DFT results

## 2H-stannic sulfide (P-3m1, No. 164)
derived from G₀W₀@r²SCAN results
calculated absolute difference between the G0W0 band gap and 1.7 eV: 0.88 eV

## MgIn2Te4 (I-42m), start: r²SCAN
derived from G₀W₀@r²SCAN results
calculated absolute difference between the G0W0 band gap and 1.7 eV: 0.01 eV